[LDA] Co4Ga in I4/m, no. 87, biaxial ε∥ = -2.4%, (001) plane: magnetic moment per atom = 0.92 μ_B/atom